DFT results

Crystal	Space group	System	Method	Remark	Result
Co4AlFe3	Im-3m	-	DFT-PBE	doubtful: the average over energy may be far from the value at the Fermi level itself, and can even change the other way	near-Fermi-level density of states (DOS, window half-width ≈ 0.4 eV) 0.541 states/eV per atom; electron spin polarization in an energy window around E_F -27.06 %
WMoN2	Pmm2	-	DFT-PBE	-	near-Fermi-level density of states (DOS, window half-width ≈ 0.4 eV) 0.520 states/eV per atom
Al3InSb4	Pm-3m	-	DFT-PBE	doubtful	near-Fermi-level density of states (DOS, window half-width ≈ 0.4 eV) 0.512 states/eV per atom
La3Si2	P4/mbm	Lu_{La} (4-fold site), 1 of 18 replaced	DFT-PBE	-	near-Fermi-level density of states (DOS, window half-width ≈ 0.4 eV) 0.986 states/eV per atom
TiGaAl	I-4m2	Zn substituting for Al (next to 8 Al and 4 Ti), 1 in 8	DFT (LDA)	-	near-Fermi-level density of states (DOS, window half-width ≈ 0.4 eV) 0.439 states/eV per atom
SnPb2Si	P3m1	-	WC	-	near-Fermi-level density of states (DOS, window half-width ≈ 0.4 eV) 0.249 states/eV per atom; formation energy referenced to the P3m1 phases of SnSi3 and SnPb3 138.2 meV per atom
Ti4NbN5	C2/m	-	DFT-r2SCAN	-	near-Fermi-level density of states (DOS, window half-width ≈ 0.4 eV) 0.427 states/eV per atom
Hf3Zr2N5	C2/m	neutral Hf_{Zr}, 30-atom host supercell	DFT-PBEsol	-	near-Fermi-level density of states (DOS, window half-width ≈ 0.4 eV) 0.313 states/eV per atom